crystal  symmetry  method  B_0 [GPa]
monoclinic Cd2Si2As3P  C2  PET-OMAD-S (machine-learned potential)  69